- substitutional Si on W sites at the (103)[010] symmetric tilt grain boundary of C11b-WSi2, 1 antisite/1.00 nm²: RPBE (remark: not checked against measurements) ΔE_seg for the lowest-energy segregation site, bulk WSi2 substitutional reference (negative = attractive) -1.38 eV
- bixbyite indium oxide, Mo_In-Si_In, charge +2, spin 1, on the In site with 6 O at a mean 2.19 Å and the In site with 6 O at a mean 2.19 Å, about C1 symmetry, nucleus: Mo with 6 O at 1.92 to 2.27 Å, part of the defect and with the most spin: DFT-HSE06 (remark: transition-metal guests' couplings missed their lab check; the orbital term is left out, and may be large) isotropic hyperfine coupling constant a_iso of ⁹⁵Mo 81.8 MHz, anisotropic ⁹⁵Mo hyperfine constant b (A∥ = a + 2b) -11.5 MHz
- the reaction Ru(cymene)(tmm)* → Ru(CH2C(CH)CH2)(cymene)* + H* on Ru(0001) precovered with 5.0 O per nm², 1.59 nm² cell, cymene: p-cymene, tmm: trimethylenemethane: rev-vdW-DF2 (remark: this method missed its lab check on clean surfaces' barriers; the barrier may be too low, as DFT didn't follow the whole path; any barrier to entering the layer is left out) TS energy vs. gas-phase reactant -0.94 eV
- m-HfO2(-111) chlorinated to 9.2 Cl per nm², ligand transfer Cl* + SiI(CH3)3 → I* + SiCl(CH3)3, which hands I to a top Hf atom (originally bonded to 4 O and 3 Cl), A = 1.31 nm² per surface cell: RPBE//r²SCAN+rVV10 (remark: not checked against measurements; includes the strain of a crowded layer) E_ads before reaction (negative = bound) 0.25 eV
- α-quartz silica, P_Si-O_i, total magnetization (μB): 1 for q = 0, 0 for q = -1, metastable minimum for q = 0: DFT-HSE06 (remark: such values missed their lab check) Franck–Condon energy E_FC in final charge state 0, from the ground-state geometry of initial charge state -1 1.94 eV, Huang–Rhys factor on the q = 0 potential energy surface, starting from the q = -1 structure 55, effective vibrational energy ħΩ of the charge 0 state along the 0/-1 configuration coordinate 31 meV, Franck–Condon energy E_FC in final charge state -1, from the ground-state geometry of initial charge state 0 2.24 eV, Huang–Rhys factor on the q = -1 potential energy surface, starting from the q = 0 structure 45, effective vibrational energy ħΩ of the charge -1 state along the 0/-1 configuration coordinate 45 meV
- the reaction N2O* → NO* + N* on Mo(110) precovered with 1.7 PhEt per nm², 1.75 nm² cell, PhEt: ethylbenzene: RPBE//rev-vdW-DF2 (remark: the search may have missed a lower arrangement of the layer) reverse activation energy relative to the separately adsorbed products 2.51 eV, TS energy vs. gas-phase reactant -1.35 eV
- amorphous In-Ga-Zn oxide (In:Ga:Zn = 2:3:1), In atom (bonded to 6 O; 2.61 Å from the defect) at interstitial H (charge +1; as a hydroxyl; nearest metals Ga at 2.3 Å, In at 2.6 Å, In at 2.7 Å, In at 2.9 Å and In at 2.9 Å): HSE06 on r²SCAN geometries (remark: such values missed their lab check, which had only other elements; a learned potential made the glass; the sign means little, as η is near 1) ¹¹⁵In quadrupolar coupling constant C_Q 137 MHz
- amorphous In-Ga-Zn-O (In:Ga:Zn = 1:2:1), In atom (bonded to 6 O; 2.94 Å from the defect) at interstitial H (charge -1; as a hydroxyl; nearest metals In at 2.7 Å, In at 2.9 Å, Ga at 3.1 Å, Ga at 3.2 Å and In at 3.2 Å): LAK on r²SCAN geometries (remark: such values missed their lab check, which had only other elements; a learned potential made the glass; metals trap two of the electrons, and in HSE06 such forms are almost never as stable as charge +1; includes a lasting rearrangement of the glass) ¹¹⁵In quadrupolar coupling constant C_Q -164 MHz